First-principles data

Within DFT (LDA), 2H-aluminum phosphide is found to have a formation enthalpy of -0.63 eV atom⁻¹. When AlP (F-43m) is measured, the formation enthalpy is -166.5 kJ/mol (single crystal, 298 K).
CaAl$_{2}$ZrO$_{6}$ [Imm2, orthorhombic] was studied in SevenNet-0 (machine-learned potential), where its formation enthalpy equals -3.10 eV atom⁻¹.
Within DFT-PBE, SnGe3Te4 [Cm] (remark: doubtful: it includes the strain energy of another functional's geometry) is found to have a formation enthalpy of -0.11 eV atom⁻¹.
Within PET-OMat-S (machine-learned potential), Zr$_{2}$PtNi [P4/mmm, tetragonal] is found to have a formation enthalpy of -0.64 eV atom⁻¹.